According to r²SCAN+rVV10, (001)-oriented tetragonal P4mm BaTiO3 sandwiched between a SrO-terminated SrRuO3(001) bottom electrode and a SrO-terminated SrVO3(001) top electrode, electrodes shorted (17 cation planes thick, ending in TiO2, cubic perovskite SrRuO3 and cubic perovskite SrVO3 strained to fit the film, abrupt single-domain model, polarized away from the top interface, reached by spontaneous reversal from the opposite polarity, at the interface that the polarization points away from) (remark: not checked against measurements) has a Ti(film)–Sr(electrode) contacts per unit interface area of 25.4 per nm², a shortest contact distance between film Ti and electrode Sr atoms of 3.41 Å, an average Ti(film)–Sr(electrode) bond length of 3.41 Å, a Ba(film)–Sr(electrode) contacts per unit interface area of 6.4 per nm², a shortest contact distance between film Ba and electrode Sr atoms of 3.92 Å and an average Ba(film)–Sr(electrode) bond length of 3.92 Å.